DFT results

Sn3Se3S [P21/m], (001) surface by r2SCAN+rVV10 => surface energy σ 0.30 J m⁻²
Zr3SiC [Cmcm] by r2SCAN meta-GGA => ρph(300 K) along the best-conducting direction (r2SCAN, SOC-corrected where applicable) 18.52 μΩ cm
wakefieldite (YVO4) by r2SCAN+rVV10 => magnetization M 0.00 μB per atom
W2CuAl5 [P-4m2], element: W by r2SCAN, harmonic => RMS displacement of W along one axis at 298 K (r2SCAN) 0.05 angstrom
Cr2 Ga1 Mn3 [No. 164] by r2SCAN, from the optical spectrum => plasma frequency of the conduction electrons 3.56 eV
URuSi [Pnma], (201) surface by r2SCAN meta-GGA => work function 3.43 eV
Cu1 Mg7 O8 [No. 123] by r2SCAN+U => formation enthalpy -2.74 eV atom⁻¹
Cu1 F6 Pb1 [No. 2] by r2SCAN+U => rigidity modulus 19 GPa, Young modulus 47 GPa
La1 Mg1 O6 Sr1 Ta1 [No. 7] by HSE06 hybrid DFT => formation enthalpy -3.22 eV atom⁻¹
Sn5 Yb3 [No. 63], (110) slab by r2SCAN meta-GGA => surface energy σ 0.74 J m⁻²
Cd4 Hg1 S5 [No. 160] by r2SCAN+rVV10 => average volume per atom 25.1 Å^3/atom
chalcopyrite MgSnAs2 [No. 122] by PBEsol, with HSE06's band energies => electron weighted mobility μw (mobility × DOS mass^(3/2)) 110 cm²/(V s), μe along c 3600 cm²/(V s)
B4 Zr3 [No. 71] by r2SCAN meta-GGA => transport spin polarization (negative if minority spins dominate) 3 %, lowest plasma frequency ωp along any direction 3.20 eV, largest principal value of the plasma frequency tensor 5.47 eV, ρλ figure of merit 13.8 10⁻¹⁶ Ω m², resistivity times electron mean free path along the axis where the product is smallest 8.7 10⁻¹⁶ Ω m², worst-axis ρλ product 25.1 10⁻¹⁶ Ω m²
Be1 Mo1 [No. 63], (021) slab by r2SCAN meta-GGA => surface energy σ 3.36 J m⁻²
hexagonal perovskite Ba5Nb4O15 by HSE06 hybrid DFT => magnetization M 0.00 μB per atom
O7 Sc3 W1 [No. 20] by r2SCAN+U with the gap of HSE06, with independent particles => extinction coefficient k of the film at 248 nm 0.69, film n at 248 nm 2.71